DFT results

Compound & Case & Method & WBI of the Ce–O bond to the ligand's carboxyl group & Minimum cerium–water Wiberg bond index & WBI_max(Ce–OH₂) \\
\hline
[Ce(CHO$_2$)(H$_2$O)$_7$]²⁺(aq) & dodecahedral, doublet, ligand bound by 1 carboxyl O; ligand, in any protonation state: formate & ωB97M-V/SMD//B3LYP-D4 with no outer waters & 0.45 & 0.28 & 0.34 \\